compound  case  theory  remark  mean bond length in cation layer 7 (counted from the polarization's positive face) [Å]  mean bond length in cation layer 8 (counted from the polarization's positive face) [Å]
free-standing (011) slab of polar orthorhombic (Pca21) Hf0.5Zr0.5O2 with 8 cation layers  P ∥ c, alternating Hf/Zr planes, 1×2 cell, 3 OH⁻ (+ face) and 3 H⁺ (− face) adsorbed per 75 Å²  r2SCAN+rVV10  not checked against measurements; it may have no barrier to the lower form; only metastable  2.135  2.046